Calculated properties

GGA-PBEsol gives the (101) surface of V4GaGe (space group P4/mmm) (11.7 Å film) a surface energy of 2.77 J/m2.
HISS gives Al13Ge2P10Sb5 (space group P1) (near configuration) a theoretical widest gap near the Fermi level of 0.904 eV and a theoretical gap between filled and empty levels of 0.659 eV.
GGA-PBEsol gives Ag at the Mg position (AgMg) in MgLaCuZn (space group F-43m) (sublattice concentration 1/8) a substitution energy of 0.40 eV.
HSE predicts that a neutral Sc vacancy (VSc) (next to 1 Au and 6 Ga) in Sc4AuGa3 (space group Pmm2) (32-atom simulation cell) has a density of states within about 0.4 eV of the Fermi level of 0.550 states/eV per atom.
r²SCAN predicts that a neutral H interstitial in Cu7P (space group Fm-3m) (32-atom cell, Cu-rich) has a defect formation energy of 0.62 eV.
GGA-PBEsol predicts that Zr8C5N3 (space group R-3m) has an elastic constant C33 of 468.7 GPa, an elastic constant C44 of 191.5 GPa and a Poisson's ratio (Hill average) of 0.207.
HSE gives Hf substituting for Zr in ZrPtPd2 (space group P4/mmm) (1 in 8) (remark: doubtful: the average over energy may be far from the value at the Fermi level itself, and can even change the other way) a density of states within about 0.4 eV of the Fermi level of 0.321 states/eV per atom.
optB88-vdW predicts that Y3AuAl3Ge2 (space group P31m) has a density of states within about 0.4 eV of the Fermi level of 0.448 states/eV per atom.
GGA-PBEsol predicts that Au substituting for Mg in MgHg3S4 (space group P-43m) (1 in 4) has a theoretical gap between filled and empty levels of 0.000 eV.
HSE03 predicts that the (010) surface of TiMoAl2 (space group Imm2) (8.4 Å slab) (remark: doubtful: it includes the strain energy of another functional's geometry) has a surface energy of 1.97 J/m2.
GGA-PBEsol predicts that α-Sr2VO4 (space group I4/mmm) has a lattice constant a of 3.779 Å and a lattice constant c of 12.56 Å. In the lab, it shows a = 3.837, c = 12.576 Å (K2NiF4 type, powder, X-ray and neutron diffraction).
LDA predicts that the (100) surface of YAgS2 (space group C2) (13.3 Å slab) has an ionization energy of 6.14 eV.